DFT results

r2SCAN+DMFT at 600 K with a fixed double counting, paramagnetic run on Ti₆In₂O (titanium indium oxide) [C2/m] finished: band gap of the paramagnetic state from DMFT = 0.0 eV, mass enhancement m*/m from DFT+DMFT = 1.30, instantaneous on-site magnetic moment m_inst (DMFT) = 1.625 μB, long-time μ_loc (DMFT) = 0.23 μB
r2SCAN+DMFT at 600 K with a fixed double counting, paramagnetic run on HfMn6Sn6 [P6/mmm] finished: band gap of the paramagnetic state from DMFT = 0.0 eV, largest instantaneous local magnetic moment along one axis from DMFT = 3.18 μB, maximum persistent local magnetic moment along one axis in the paramagnetic state (DMFT) = 2.80 μB